Simulation summary

Compound, Symmetry, Theory, Result
tetragonal NbP2S8, P-4n2, DFT-HSE06, computed least direct gap 2.57 eV; density 2.37 g/cm³; energy above competing phases 12 meV/atom
monoclinic Ca4BaGe2N6, C2/m, DFT-HSE06, computed least direct gap 3.26 eV